First-principles data

HSE06 on r2SCAN geometries run on low-density amorphous structure of InGaZnO4 at 5.53 grams per cubic centimetre, O atom (bonded to 3 In at 2.08 to 2.22 Å), defect-free, quenched sample 5 (remark: such values missed their lab check; a learned potential made the glass) finished: C_Q (e²qQ/h) of ¹⁷O = 2.30 MHz
LAK on r2SCAN geometries run on amorphous In-Ga-Zn oxide (In:Ga:Zn = 2:1:1), O atom (bonded to 3 In and 1 Zn; 3.33 Å from the defect) at interstitial H (charge -1; as a hydroxyl; nearest metals In at 2.6 Å, In at 2.7 Å, Zn at 2.8 Å, Ga at 2.8 Å and Zn at 3.2 Å) (remark: such values missed their lab check; a learned potential made the glass; it may ionize in a larger cell; metals trap two of the electrons, and in HSE06 such forms are almost never as stable as charge +1) finished: C_Q (e²qQ/h) of ¹⁷O = -2.46 MHz
LAK on r2SCAN geometries run on amorphous In-Zn oxide (In:Zn = 5:1), O atom (bonded to 3 In and 1 Zn; 3.38 Å from the defect) at an O vacancy holding two H (charge +2; as one H on metal and a hydroxyl; the missing O was bonded to 3 In; nearest metals In at 2.1 Å, In at 2.1 Å, In at 2.3 Å, In at 3.4 Å and In at 3.6 Å) (remark: such values missed their lab check; a learned potential made the glass; includes a lasting rearrangement of the glass) finished: C_Q (e²qQ/h) of ¹⁷O = 2.55 MHz
LAK on r2SCAN geometries run on a-Ga-Zn-O (cation ratio Ga:Zn = 1:1), O atom (bonded to 2 Ga and 1 Zn; 3.25 Å from the defect) at interstitial H (charge -1; as a hydroxyl; nearest metals Zn at 2.3 Å, Ga at 2.3 Å, Ga at 2.5 Å, Ga at 3.2 Å and Zn at 3.3 Å) (remark: such values missed their lab check; a learned potential made the glass; it may ionize in a larger cell; metals trap two of the electrons, and in HSE06 such forms are almost never as stable as charge +1; includes a lasting rearrangement of the glass) finished: C_Q (e²qQ/h) of ¹⁷O = 4.27 MHz
LAK on r2SCAN geometries run on amorphous indium gallium zinc oxide with an atomic ratio of In:Ga:Zn = 1:1:2, O atom (bonded to 1 In, 1 Ga and 2 Zn; 3.89 Å from the defect) at an O vacancy (charge +2; the missing O was bonded to 1 In, 1 Ga and 2 Zn; nearest metals Zn at 2.4 Å, In at 2.5 Å, Zn at 2.7 Å, Zn at 2.9 Å and Ga at 3.0 Å) (remark: such values missed their lab check; a learned potential made the glass; includes a lasting rearrangement of the glass) finished: C_Q (e²qQ/h) of ¹⁷O = -1.64 MHz
LAK on r2SCAN geometries run on amorphous In-Ga oxide (In:Ga = 3:1), O atom (neighbours Ga at 1.91 Å (which has 5 O), In at 2.09 Å (5 O), In at 2.35 Å (6 O), In at 2.40 Å (6 O); 2.88 Å from the defect) at an O vacancy (charge +2; the missing O was bonded to 2 In and 1 Ga; nearest metals In at 2.1 Å, Ga at 2.4 Å, In at 2.8 Å, In at 3.1 Å and In at 3.5 Å) (remark: such values missed their lab check; a learned potential made the glass; includes a lasting rearrangement of the glass; the sign means little, as η is near 1) finished: C_Q (e²qQ/h) of ¹⁷O = 2.48 MHz, quadrupolar asymmetry = 0.94
DFT-r2SCAN run on a-In-Zn-O (cation ratio In:Zn = 1:3), O atom (bonded to 1 In and 3 Zn; 3.50 Å from the defect) at an O vacancy (charge 0; the missing O was bonded to 1 In and 3 Zn; nearest metals Zn at 1.7 Å, In at 1.9 Å, Zn at 2.1 Å, Zn at 2.4 Å and Zn at 3.2 Å) (remark: such values missed their lab check; a learned potential made the glass; it may ionize in a larger cell) finished: C_Q (e²qQ/h) of ¹⁷O = 3.46 MHz, quadrupolar asymmetry = 0.37
LAK on r2SCAN geometries run on amorphous indium gallium zinc oxide with an atomic ratio of In:Ga:Zn = 3:1:1, O atom (bonded to 3 In and 1 Zn; 3.59 Å from the defect) at an O vacancy (charge +2; the missing O was bonded to 2 In and 2 Zn; nearest metals In at 2.0 Å, Zn at 2.3 Å, Zn at 2.3 Å, In at 3.0 Å and Zn at 3.4 Å) (remark: such values missed their lab check; a learned potential made the glass; includes a lasting rearrangement of the glass) finished: C_Q (e²qQ/h) of ¹⁷O = 2.06 MHz
HSE06 on r2SCAN geometries run on amorphous indium gallium zinc oxide with an atomic ratio of In:Ga:Zn = 2:1:2, O atom (bonded to 3 In; 3.59 Å from the defect) at an O vacancy holding one H (charge +1; as H on metal; the missing O was bonded to 1 In, 1 Ga and 1 Zn; nearest metals Ga at 1.6 Å, Zn at 2.0 Å, In at 2.4 Å, Zn at 3.5 Å and Zn at 3.7 Å) (remark: such values missed their lab check; a learned potential made the glass) finished: C_Q (e²qQ/h) of ¹⁷O = 3.51 MHz
LAK on r2SCAN geometries run on amorphous In-Ga-Zn oxide (In:Ga:Zn = 2:1:3), O atom (bonded to 3 In and 1 Zn; 3.71 Å from the defect) at interstitial H (charge +1; as a hydroxyl; nearest metals Zn at 2.3 Å, Zn at 2.3 Å, Zn at 2.7 Å, Zn at 2.7 Å and Ga at 2.8 Å) (remark: such values missed their lab check; a learned potential made the glass) finished: C_Q (e²qQ/h) of ¹⁷O = 3.48 MHz
LAK on r2SCAN geometries run on a-Ga-Zn-O (cation ratio Ga:Zn = 2:1), O atom (bonded to 3 Ga; 2.58 Å from the defect) at an O vacancy holding two H (charge +2; as one H on metal and a hydroxyl; the missing O was bonded to 3 Ga; nearest metals Ga at 1.6 Å, Ga at 2.0 Å, Ga at 2.3 Å, Zn at 3.1 Å and Ga at 3.2 Å) (remark: such values missed their lab check; a learned potential made the glass) finished: C_Q (e²qQ/h) of ¹⁷O = 5.20 MHz
LAK on r2SCAN geometries run on amorphous Ga-Zn oxide (Ga:Zn = 1:2), O atom (bonded to 4 Zn at 1.93 to 2.22 Å), defect-free, quenched sample 1 (remark: such values missed their lab check; a learned potential made the glass) finished: C_Q (e²qQ/h) of ¹⁷O = 3.03 MHz
DFT-r2SCAN run on amorphous indium gallium zinc oxide with an atomic ratio of In:Ga:Zn = 1:1:4, O atom (bonded to 1 Ga and 2 Zn; 3.25 Å from the defect) at an O vacancy holding one H (charge -1; as H on metal; the missing O was bonded to 1 Ga and 2 Zn; nearest metals Ga at 1.9 Å, Zn at 2.0 Å, Zn at 2.5 Å, Zn at 3.5 Å and Zn at 3.6 Å) (remark: such values missed their lab check; a learned potential made the glass; metals trap two of the electrons, and in HSE06 such forms are almost never as stable as charge +1; includes a lasting rearrangement of the glass) finished: C_Q (e²qQ/h) of ¹⁷O = 5.33 MHz, quadrupolar asymmetry = 0.47
LAK on r2SCAN geometries run on amorphous indium gallium zinc oxide with an atomic ratio of In:Ga:Zn = 3:1:2, O atom (bonded to 2 In and 1 Ga at 1.82 to 2.10 Å), defect-free, quenched sample 2 (remark: such values missed their lab check; a learned potential made the glass) finished: C_Q (e²qQ/h) of ¹⁷O = 4.27 MHz
DFT-r2SCAN run on non-crystalline Ga2O3, O atom (bonded to 4 Ga; 3.22 Å from the defect) at an O vacancy (charge 0; the missing O was bonded to 3 Ga; nearest metals Ga at 1.6 Å, Ga at 1.6 Å, Ga at 1.9 Å, Ga at 3.4 Å and Ga at 3.5 Å) (remark: such values missed their lab check; a learned potential made the glass) finished: C_Q (e²qQ/h) of ¹⁷O = 2.23 MHz, quadrupolar asymmetry = 0.46
DFT-r2SCAN run on a-Ga-Zn-O (cation ratio Ga:Zn = 1:5), O atom (bonded to 3 Zn; 3.05 Å from the defect) at an O vacancy (charge 0; the missing O was bonded to 4 Zn; nearest metals Zn at 1.5 Å, Zn at 1.7 Å, Zn at 2.0 Å, Zn at 2.1 Å and Zn at 2.8 Å) (remark: such values missed their lab check; a learned potential made the glass) finished: C_Q (e²qQ/h) of ¹⁷O = 4.89 MHz, quadrupolar asymmetry = 0.26